Computed values

Task: estimate the r2SCAN+rVV10 result for barium-doped Hf$_{0.5}$Zr$_{0.5}$O$_{2}$ in the polar Pca2_1 phase, Ba on 3.12% of cation sites with compensating V_O on 1.56% of O sites (film orientation (111), biaxial strain +1%, one Zr$_{16}$Hf$_{15}$BaO$_{63}$ SQS, switching path: uniform, via Pbcm, oxygen through the cation planes).
Answer: average anion displacement during polarization switching, measured against the cations 0.697 Å and average dynamical charge per anion along the switching path -2.04 e

Q: What does r2SCAN+rVV10 give for wurtzite ZnO doped with 25% Ca on the cation sites ((0001) film, +1% biaxial strain, Zn$_{36}$Ca$_{12}$O$_{48}$ SQS cell, homogeneous polarization switching via the h-BN-like structure)?
A: The average anion displacement during polarization switching, measured against the cations is 1.004 Å and the average dynamical charge per anion along the switching path is -2.06 e.